Computed values

Formula  Space group  Case  Method  Remark  Result
TaRu5Si4  P4/mmm  (110) surface, 6.2 Å film  DFT (PBEsol)  -  density of states within about 0.2 eV of the Fermi level 0.470 states/eV per atom
In6GaBi2  C2/m  (100) surface, 9.2 Å film  DFT (LDA)  -  density of states within about 0.2 eV of the Fermi level 0.524 states/eV per atom
Pu  Fddd  -  PBEsol+SOC  doubtful: it relaxed to a cell whose proportions differ from the given one's by over 8%  density of states within about 0.2 eV of the Fermi level 1.902 states/eV per atom; mean Fermi velocity 1.917 10⁵ m/s
Au3In5Sn  -  (010) film, about 14 Å thick ({110} on the underlying cubic axes), with Sb for the outermost In  DFT (LDA)  doubtful  density of states within about 0.2 eV of the Fermi level 0.377 states/eV per atom
Al₃AuRu₂  P4/mmm  (1 1 0) face, 8.7 Å thick film  hybrid DFT (HSE06)  -  density of states within about 0.2 eV of the Fermi level 0.278 states/eV per atom
AlCu₄  P2₁/m  (0 0 1) face, 12.7 Å thick film  hybrid DFT (HSE06)  -  density of states within about 0.2 eV of the Fermi level 0.296 states/eV per atom
InPdGd  P-62m  (10-10) face, 19.7 Å thick film  DFT (PBEsol)  -  density of states within about 0.2 eV of the Fermi level 0.894 states/eV per atom; spin polarisation near the Fermi level -14.58 %; largest spin moment on one atom 7.015 μB
Sc2SbSe  Pmmn  -  v2-sregTM  -  density of states within about 0.2 eV of the Fermi level 0.478 states/eV per atom